formula	system	theory	remark	0 K thermochemical threshold energy [eV]
the gas-phase ion-pair formation e⁻ + SiCl2Br → SiCl2⁺ + Br⁻ + e⁻	-	PBE0-D3(BJ)//ωB97X-D3(BJ)	not checked against measurements	8.53
CHBr⁻ formation by electron attachment to gas-phase CHClBr with loss of a neutral chlorine atom	-	CCSD(T)//ωB97X-D3(BJ)	not checked against measurements	2.11
gas-phase ion-pair formation e⁻ + NsBu2 → CH3CHNCH(CH3)CH2CH3⁺ + C2H5⁻ + e⁻	parent molecule: di-sec-butylaminyl radical	PBE0-D3(BJ)//ωB97X-D3(BJ)	not checked against measurements	9.42
gas-phase dissociative ionization e⁻ + SH(OEt) → SH + OEt⁺ (rearranged) + 2 e⁻	-	CCSD(T)//ωB97X-D3(BJ)	not checked against measurements	8.86
electron-impact cracking of MgH(OH) gas to MgH⁺ + OH + 2e⁻	-	CCSD(T)//ωB97X-D3(BJ)	not checked against measurements	11.74
electron-induced dipolar dissociation of gaseous ScCl3(C2H4) into Cl⁻ and ScCl2(C2H4)⁺	-	PBE0-D3(BJ)//ωB97X-D3(BJ)	not checked against measurements	8.05
electron-induced heterolytic dissociation Cr(CO)5 → Cr(CO)4⁻ + CO⁺ in the gas phase	-	r2SCAN-D4//ωB97X-D3(BJ)	not checked against measurements	13.68
dissociative ionization channel e⁻ + Al(OSiH3) → SiH3O⁺ + Al + 2e⁻ (gas phase, rearranged cation)	-	ωB97M-V//ωB97X-D3(BJ)	not checked against measurements	12.10
gas-phase dissociative ionization e⁻ + In(hfac) → In⁺ + hfac + 2 e⁻	hfac: hexafluoroacetylacetonato	PBE0-D3(BJ)//ωB97X-D3(BJ)	not checked against measurements	10.02
electron-induced dipolar dissociation of gaseous MoH2F3 into F⁻ and rearranged MoH2F2⁺	-	PBE0-D3(BJ)//ωB97X-D3(BJ)	not checked against measurements	10.06
the gas-phase ion-pair formation e⁻ + GeF2(NH2) → GeF2⁻ + NH2⁺ + e⁻	-	r2SCAN-D4//ωB97X-D3(BJ)	not checked against measurements	11.66
loss of I⁻ from SiBr2I on gas-phase electron attachment to leave neutral SiBr2	-	r2SCAN-D4//ωB97X-D3(BJ)	not checked against measurements	-1.28